Simulation summary

| Compound | Space group | System | Theory | Remark | Result | experiment |
|---|---|---|---|---|---|---|
| Zr₄Al₂CN | P3̄m1, No. 164 | P_C defect, 1 out of 4 | PBEsol | - | lattice constant a 3.297 Å; lattice constant c 14.35 Å; mean distance from the doped site to its 6 nearest neighbours 2.427 Å; change in volume per atom 2.027 % | - |
| Hf₂CoCuGe₂ | R3m, No. 160 | - | PET-OMat-S (machine-learned potential) | - | shear modulus (Hill average) 73.35 GPa; Young's modulus (Hill average) 185.7 GPa; elastic constant C11 229.9 GPa; elastic constant C12 84.55 GPa; elastic constant C13 82.46 GPa; elastic constant C33 232.0 GPa | - |
| Ti₄Cu₂O | F4̄3m, No. 216 | Zn_Cu defect (6-fold site), 1 out of 8 | MACE-MPA-0 (machine-learned potential) | - | substitution energy -0.08 eV | - |
| InGa₂N₃ | P3m1, No. 156 | Pb_In defect (site 1 of 2), 1 out of 6 | LDA | - | substitution energy 2.22 eV | - |
| titanium dioxide | Pnma, No. 62 | - | B3LYP | - | calculated smallest direct gap 5.023 eV | TiO2 (anatase, I41/amd): smallest direct gap 3.5 eV |
| orthorhombic magnesium silicon nitride | Pna2₁, No. 33 | (010) surface plane, d_slab = 12.9 Å | PBEsol | - | surface energy 2.13 J/m² | - |
| yttrium platinum antimonide | F4̄3m, No. 216 | - | PW91 | - | calculated gap between filled and empty levels 0.106 eV | - |
| WMoTe₄ | Cm, No. 8 | isolated sheet, 3L | AM05 | doubtful | electron affinity 3.88 eV | - |
| aluminum phosphide | Pa3̄, No. 205 | neutral V_Al defect, Al-rich limit, 32-atom supercell | revPBE | doubtful: it includes the strain energy of another functional's geometry | formation energy 3.45 eV | - |
| Na₄Pd₃AuPb₄ | C222, No. 21 | neutral Pd_Na defect, supercell size: 24 atoms | PBEsol | - | density of states within about 0.4 eV of the Fermi level 0.393 states/eV per atom | - |
| Cd₂Zn₃S₄Se | R3m, No. 160 | - | PET-MAD-S 1.6 (machine-learned potential) | without LO-TO splitting | highest zone-center phonon 338 cm⁻¹ | - |
| SrCu₂O₂ | I4₁/amd, No. 141 | Co_Cu defect, 12.5% Co substitution | PBE | doubtful | calculated widest gap near the Fermi level 0.587 eV | undoped SrCu2O2 (tetragonal, I41/amd): optical gap 3.3 eV (direct, approximate) |